Calculated properties

Crystal, System, Theory, Remark, Result
Ti(N(CH3)2)4/SiH3CH3 thermal ALD of TiSi2 on Si-terminated C49-TiSi2(021) (a < c < b setting), "doses: 10 Pa for 2 s then 100 Pa for 10 s, with 5 s purges", a mean-field microkinetic model on optB88-vdW//rev-vdW-DF2 (worse than guessing on published processes), "this model missed its lab check; the model has no sink for the precursor's carbon, so any that stays limits growth; saturation is unsure, as dense layers rebuild the surface; no growth of TiSi2, with solid C favoured; that may be false, as this functional puts deposition too far uphill; not yet steady", net Si GPC at 100 °C 0.00 atoms/nm²; net Ti GPC at 100 °C 0.00 atoms/nm²
"thermal ALD of TiSi with TiI4 precursor followed by SiH2Cl2 co-reactant on TiSi(210) (Si termination, cell with b < c < a)", "doses: 10 Pa for 2 s then 100 Pa for 10 s, with 5 s purges", a mean-field microkinetic model on r²SCAN+rVV10//rev-vdW-DF2 (worse than guessing on published processes), "this model missed its lab check; some by-products' volatility is assumed; no growth of TiSi; that may be false, as this functional puts deposition too far uphill", net Si GPC at 400 °C 0.00 atoms/nm²; net Ti GPC at 400 °C 0.00 atoms/nm²
"thermal ALD of Ni2Si on Ni-terminated δ-Ni2Si(100) (axes b < a < c) from Ni(iPr-dad)2, then SiH3Cl", "doses: 10 Pa for 2 s then 100 Pa for 10 s, with 5 s purges, iPr-dad: 1,4-diisopropyl-1,4-diazabutadiene", a mean-field microkinetic model on optB88-vdW//rev-vdW-DF2 (worse than guessing on published processes), "this model missed its lab check; growth from the precursor alone may be false; the model has no sink for the precursor's carbon, so any that stays limits growth; some by-products' volatility is assumed; saturation is unsure, as dense layers rebuild the surface; unlimited, CVD-like growth from an endless supply of gas, off the film's composition, with solid C favoured", net Si GPC at 200 °C 1.6 atoms/nm²